## (10-10)-oriented SrCu3Zn2 surface (P6/mmm, hexagonal)
r2SCAN results
specific surface energy: 0.94 J m⁻²

## (111)-oriented AcPaO4 surface (Cmc21, orthorhombic)
r²SCAN+rVV10 results
specific surface energy: 1.24 J m⁻²

## (01-15)-oriented delafossite AgLuO2 surface (R-3m, rhombohedral)
r2SCAN results
specific surface energy: 1.08 J m⁻²

## (001)-oriented Ir2BeB2 surface (I4/mmm, tetragonal)
PBE results
specific surface energy: 2.71 J m⁻²

## PrCuSi (P63/mmc), (10-12) surface
r2SCAN results
specific surface energy: 1.17 J m⁻²

## (031)-oriented Mg3Pd5 surface (Pbam, orthorhombic)
r2SCAN results
specific surface energy: 1.41 J m⁻²

## YPd2Bi (Fm-3m), (331) surface
r2SCAN results
specific surface energy: 0.96 J m⁻²

## (210)-oriented Sc3BeBi surface (Pm-3m, cubic)
r²SCAN+rVV10 results
specific surface energy: 1.40 J m⁻²

## (111)-oriented LuYIr2 surface (Fm-3m, cubic)
r2SCAN results
specific surface energy: 1.85 J m⁻²

## (0001)-oriented CoTiS2 surface (P-3m1, trigonal)
r2SCAN results
specific surface energy: 0.04 J m⁻²

## (001)-oriented lutetium thiophosphate surface (P-1, triclinic)
r²SCAN+rVV10 results
specific surface energy: 0.12 J m⁻²

## MgCu2 (Fd-3m), (311) surface
r2SCAN results
specific surface energy: 1.41 J m⁻²

## (010)-oriented Yb3SiO surface (Pnma, orthorhombic)
r²SCAN+rVV10 results
specific surface energy: 1.12 J m⁻²

## BaYb4Si5 (Cmcm), (010) surface
r²SCAN+rVV10 results
specific surface energy: 0.27 J m⁻²

## (001)-oriented HfPdPb surface (P4mm, tetragonal)
r²SCAN+rVV10 results
specific surface energy: 0.41 J m⁻²

## (0001)-oriented MgSnI4 surface (P-3m1, trigonal)
r²SCAN+rVV10 results
specific surface energy: 0.09 J m⁻²